First-principles data

Q: What does r²SCAN give for an In atom (bonded to 6 O; 3.15 Å from the defect) at interstitial H (charge +1; as a hydroxyl; nearest metals Ga at 2.4 Å, Zn at 2.5 Å, Zn at 2.7 Å, Zn at 2.8 Å and Ga at 3.0 Å) in amorphous InGaZnO4 (remark: not checked against measurements; a learned potential made the glass; without the cell's charged background, about 0.2 eV higher per unit of positive charge; with the core hole its sign may differ)?
A: The In 1s XPS binding energy shift (initial-state approximation) referenced to the mean of all In sites in the defect-free film is 0.28 eV and the initial-state chemical shift of the In 1s XPS binding energy from the same atom's defect-free value is 0.09 eV.